r2SCAN run on Cu2ZnSiSe4 (I-4) finished: largest shear thickness coupling k2 = 0.1 %, largest clamped film e31f = 0.07 C/m², largest harvesting figure = 0.05 GPa
r2SCAN run on AlGaCu2Se2S2 (#5) finished: largest shear thickness coupling k2 = 0.1 %, largest clamped film e31f = 0.08 C/m², largest harvesting figure = 0.1 GPa